Calculated properties

thermal AB-cycle ALD of Ti5Si3 (A = TiCl4, B = SiH2Cl2) on Si/Ti-terminated Ti5Si3(0001) (doses: 10 Pa for 2 s then 100 Pa for 10 s, with 5 s purges) was studied in a mean-field microkinetic model on optB88-vdW//rev-vdW-DF2 (worse than guessing on published processes) (remark: this model missed its lab check; some by-products' volatility is assumed; etching, with solid TiCl3 favoured; that may be false, as this functional puts deposition too far uphill), where its net Si growth per cycle (200 °C) equals -0.67 atoms/nm² and its net Ti growth per cycle (200 °C) equals -1.1 atoms/nm². Within a mean-field microkinetic model on optB88-vdW//rev-vdW-DF2 (worse than guessing on published processes), thermal ALD of TiSi on Si-terminated TiSi(210) (axes b < c < a) from TiCpCl3, then SiH3CH3 (doses: 10 Pa for 2 s then 100 Pa for 10 s, with 5 s purges) (remark: this model missed its lab check; the model has no sink for the precursor's carbon, so any that stays limits growth; some by-products' volatility is assumed; no growth of TiSi, with solid C favoured; that may be false, as this functional puts deposition too far uphill) is found to have a net Si growth per cycle (100 °C) of 0.00 atoms/nm², a net Ti growth per cycle (100 °C) of 0.00 atoms/nm², a net Si growth per cycle (300 °C) of 0.00 atoms/nm² and a net Ti growth per cycle (300 °C) of 0.00 atoms/nm².